First-principles data

* Au1 Pt2, (0001)-oriented film, ~14 Å slab cut parallel to the {111} planes of the cubic parent structure: PBEsol density of states within about 0.2 eV of the Fermi energy 1.117 states/eV per atom